Relaxed structures from a DFT study of atomic Al adsorbed on Ru(0001) precovered with 13.8 Al per nm²

They can include metastable forms and reference structures, such as a clean host or a free molecule. Learned potentials proposed many of the starting structures, and made any amorphous part.

A slab (Al15Ru64), relaxed in rev-vdW-DF2 with the first 32 atoms held:
79
Lattice="10.8425 0 0 -5.4212 9.3898 0 0 0 22.5" pbc="T T F"
Ru 0 1.565 6
Ru 2.711 1.565 6
Ru 5.421 1.565 6
Ru 8.132 1.565 6
Ru -1.355 3.912 6
Ru 1.355 3.912 6
Ru 4.066 3.912 6
Ru 6.777 3.912 6
Ru -2.711 6.26 6
Ru 0 6.26 6
Ru 2.711 6.26 6
Ru 5.421 6.26 6
Ru -4.066 8.607 6
Ru -1.355 8.607 6
Ru 1.355 8.607 6
Ru 4.066 8.607 6
Ru 1.355 0.783 8.138
Ru 4.066 0.783 8.138
Ru 6.777 0.783 8.138
Ru 9.487 0.783 8.138
Ru 0 3.13 8.138
Ru 2.711 3.13 8.138
Ru 5.421 3.13 8.138
Ru 8.132 3.13 8.138
Ru -1.355 5.477 8.138
Ru 1.355 5.477 8.138
Ru 4.066 5.477 8.138
Ru 6.777 5.477 8.138
Ru -2.711 7.825 8.138
Ru 0 7.825 8.138
Ru 2.711 7.825 8.138
Ru 5.421 7.825 8.138
Ru 0 1.563 10.242
Ru 2.714 1.563 10.249
Ru 5.427 1.562 10.243
Ru 8.134 1.567 10.246
Ru -1.35 3.912 10.246
Ru 1.359 3.911 10.248
Ru 4.07 3.911 10.249
Ru 6.779 3.912 10.247
Ru -2.708 6.259 10.224
Ru 0.003 6.256 10.246
Ru 2.713 6.261 10.242
Ru 5.424 6.257 10.246
Ru -4.061 8.607 10.246
Ru -1.353 8.606 10.247
Ru 1.355 8.604 10.246
Ru 4.07 8.605 10.245
Ru 1.356 0.78 12.382
Ru 4.067 0.778 12.381
Ru 6.778 0.782 12.387
Ru 9.487 0.781 12.386
Ru -0.002 3.133 12.381
Ru 2.712 3.129 12.379
Ru 5.426 3.132 12.381
Ru 8.133 3.145 12.395
Ru -1.375 5.489 12.359
Ru 1.352 5.479 12.381
Ru 4.069 5.479 12.382
Ru 6.797 5.489 12.358
Ru -2.71 7.802 12.358
Ru -0.012 7.817 12.395
Ru 2.712 7.826 12.386
Ru 5.433 7.819 12.391
Al 0.011 1.568 14.492
Al 2.713 1.557 14.497
Al 5.416 1.568 14.49
Al 8.136 1.588 14.501
Al 1.354 3.913 14.498
Al 4.075 3.915 14.497
Al -1.371 3.989 14.481
Al 6.8 3.991 14.482
Al -0.074 6.236 14.481
Al 2.714 6.249 14.492
Al 5.502 6.237 14.48
Al -4.005 8.549 14.48
Al -1.411 8.549 14.483
Al 1.338 8.592 14.501
Al 4.092 8.593 14.502

A slab (Al15Ru64), relaxed in rev-vdW-DF2 with the first 32 atoms held:
79
Lattice="10.8425 0 0 -5.4212 9.3898 0 0 0 22.5" pbc="T T F"
Ru 0 1.565 6
Ru 2.711 1.565 6
Ru 5.421 1.565 6
Ru 8.132 1.565 6
Ru -1.355 3.912 6
Ru 1.355 3.912 6
Ru 4.066 3.912 6
Ru 6.777 3.912 6
Ru -2.711 6.26 6
Ru 0 6.26 6
Ru 2.711 6.26 6
Ru 5.421 6.26 6
Ru -4.066 8.607 6
Ru -1.355 8.607 6
Ru 1.355 8.607 6
Ru 4.066 8.607 6
Ru 1.355 0.783 8.138
Ru 4.066 0.783 8.138
Ru 6.777 0.783 8.138
Ru 9.487 0.783 8.138
Ru 0 3.13 8.138
Ru 2.711 3.13 8.138
Ru 5.421 3.13 8.138
Ru 8.132 3.13 8.138
Ru -1.355 5.477 8.138
Ru 1.355 5.477 8.138
Ru 4.066 5.477 8.138
Ru 6.777 5.477 8.138
Ru -2.711 7.825 8.138
Ru 0 7.825 8.138
Ru 2.711 7.825 8.138
Ru 5.421 7.825 8.138
Ru 0.003 1.562 10.247
Ru 5.429 1.56 10.249
Ru -1.351 3.909 10.237
Ru 6.785 3.909 10.249
Ru -2.715 6.253 10.227
Ru 0.01 6.254 10.235
Ru -4.072 8.611 10.225
Ru -1.351 8.615 10.227
Ru 1.361 8.605 10.237
Ru 4.07 8.606 10.247
Ru 2.714 1.565 10.257
Ru 8.132 1.565 10.255
Ru 1.359 3.916 10.263
Ru 4.073 3.909 10.254
Ru 2.709 6.255 10.263
Ru 5.423 6.257 10.257
Ru -1.363 5.506 12.334
Ru -2.708 7.823 12.306
Ru -0.028 7.817 12.334
Ru 1.371 0.77 12.39
Ru 4.073 0.77 12.361
Ru 6.774 0.769 12.399
Ru 9.488 0.782 12.388
Ru -0.006 3.132 12.399
Ru 2.722 3.12 12.381
Ru 5.436 3.121 12.386
Ru 8.142 3.139 12.399
Ru 1.336 5.489 12.416
Ru 4.08 5.472 12.381
Ru 6.792 5.477 12.361
Ru 2.706 7.829 12.399
Ru 5.44 7.817 12.39
Al -1.519 7.136 14.377
Al 0.033 1.55 14.483
Al 2.776 1.486 14.5
Al 5.406 1.488 14.494
Al 8.13 1.566 14.496
Al 1.386 3.874 14.481
Al 4.122 3.88 14.487
Al 6.835 3.963 14.494
Al -1.292 4.167 14.452
Al 5.522 6.242 14.5
Al 2.759 6.253 14.481
Al 1.167 8.425 14.452
Al -3.883 8.502 14.463
Al 4.096 8.586 14.483
Al 0.405 6.027 15.759
